Computed values

Compound	Symmetry	System	Theory	Remark	Result
AlN(0001) with θ(NH2) = 0.75 and θ(NH3) = 0.25 per top-layer Al atom	-	reaction N-H* + Ru(acac)2(CO)2 → N-Ru(acac)(CO)2* + Hacac (Ru(acac)2(CO)2 = bis(acetylacetonato)dicarbonylruthenium), 10 Pa gas pressure, 1.00 nm² cell	transition-state theory on ωB97M-V//r²SCAN+rVV10	not checked against measurements; the polar slab has an unscreened field	log10 k_des (k_des in s⁻¹) for the gaseous product at 250 °C 12.3
V_O in a-In-Ga-O (In:Ga = 1:1)	-	structure 4, 180 atoms per cell	HSE06 + transition-state theory with r²SCAN prefactors	a learned potential made the glass; not checked against measurements; corrected for the glass's own relaxation	log₁₀(D / cm² s⁻¹) at 100 °C for EF = E_CBM, including trapping at q = 0 -22.3; log₁₀(D / cm² s⁻¹) at 200 °C for EF = E_CBM, including trapping at q = 0 -17.8; log₁₀(D / cm² s⁻¹) at 300 °C for EF = E_CBM, including trapping at q = 0 -14.9; log₁₀(D / cm² s⁻¹) at 400 °C for EF = E_CBM, including trapping at q = 0 -12.9
monoclinic (P21/c) HfO2 with La on 12.5% of the cation sites, Ge on 6.25% of the cation sites and compensating vacancies on 3.12% of the O sites	-	stress-free, one quasi-random Hf26La4Ge2O62 cell	HSE06	not checked against measurements; the monoclinic phase is strongly distorted	calculated electronic band gap (counting any defect levels) 5.2 eV
Cu2O	Pn-3m	C on Cu's site, with chemical potentials relative to the elements of 0 eV for C and 0 eV for Cu	r²SCAN with HSE06 band edges	the defect may not keep this charge in a larger cell; not checked against measurements	energy of formation for net charge +2 with the electron chemical potential at the VBM 3.53 eV
SiHMe3 adsorbed on TiN(111), with a full layer of O in the places of the next N	-	intact molecule, surface coverage 1.08 nm^-2	rev-vdW-DF2	not checked against measurements; an idealized termination	Ead (negative values indicate attraction to the surface) -0.31 eV
gas-phase dissociation Mo(EtCp)2H2 → Mo(EtCp)2H + H	-	-	B2GP-PLYP-D3(BJ)//ωB97X-D3(BJ)	not checked against measurements	bond dissociation energy (BDE) at 0 K 2.89 eV
NbP	I4_1md, tetragonal	-	r²SCAN+rVV10//rev-vdW-DF2	not checked against measurements	enthalpy of formation (from solid Nb and black phosphorus) -1.1 eV/atom
WSi2	I4/mmm	free-standing 0.39 nm thick (001) film, 3 atomic layers, both faces Si-terminated and cut 1.29 Å above the next W layer	r2SCAN	not checked against measurements	per-atom excess energy E_exc vs. bulk (0 K) 1.113 eV/atom; excess energy normalized by the nominal surface area at 0 K 2.59 J m⁻²